{"compound": "Pu2O2S", "space_group": "P-3m1", "system": "+0.8% uniaxial strain along [0001]", "method": "optB88-vdW+U", "largest spin moment on one atom [μB]": 5.065}
{"compound": "orthorhombic CrSiO3", "space_group": "Pmma", "system": "collinear up-up-down state", "method": "HSE06 hybrid DFT", "largest spin moment on one atom [μB]": 3.664, "energy relative to the parallel start [meV per Cr atom]": -46.11}